We ran r2SCAN on Zr₄Al₁₁Si (space group Pmmm) and found that its colour CIELAB (L*) is 81, its colour CIELAB (a*) is -1, its colour CIELAB (b*) is 4 and its colour CIELAB (C*) is 4.

When Ag4Zn5 (space group I4/mmm) is calculated with r2SCAN, the colour CIELAB (L*) is 89, the colour CIELAB (a*) is 4, the colour CIELAB (b*) is 3 and the colour CIELAB (C*) is 5.

When RuIr₅Ga₄ (space group P4/mmm) is calculated with r2SCAN, the colour CIELAB (L*) is 80, the colour CIELAB (a*) is 2, the colour CIELAB (b*) is 7 and the colour CIELAB (C*) is 7.

When La2Rh2Pd (space group Immm) is calculated with r2SCAN, the colour CIELAB (L*) is 79, the colour CIELAB (a*) is 1, the colour CIELAB (b*) is 0.00 and the colour CIELAB (C*) is 1.

When Ba₂Pt₆SnB (space group R-3m) is calculated with r2SCAN, the colour CIELAB (L*) is 79, the colour CIELAB (a*) is -1, the colour CIELAB (b*) is 6 and the colour CIELAB (C*) is 6.

When Au (gold) (space group R-3m) is calculated with r2SCAN, the colour CIELAB (L*) is 80, the colour CIELAB (a*) is 22, the colour CIELAB (b*) is 15 and the colour CIELAB (C*) is 27.

We ran r2SCAN on CaCuAl6 (space group P4/mmm) and found that its colour CIELAB (L*) is 82, its colour CIELAB (a*) is -1, its colour CIELAB (b*) is -5 and its colour CIELAB (C*) is 5.

When CaLa₂ZnN (space group P4/mmm) is calculated with r²SCAN+rVV10, the colour CIELAB (L*) is 74, the colour CIELAB (a*) is -3, the colour CIELAB (b*) is 0.00 and the colour CIELAB (C*) is 3.